First-principles data

At the DFT-PBEsol level, Sn at a Σ = 13 (31-40)[0001] symmetric tilt GB in hexagonal close-packed Ru (0.83 nm² per solute atom) (remark: the same calculation in r2SCAN missed its lab check) shows a solute segregation energy to the lowest-energy site from a substitutional site in bulk Ru (negative if bound) of -1.22 eV.